Computed values

KTlCr2F6 (space group Fm-3m) by AM05 → volume 14.4 Å^3/atom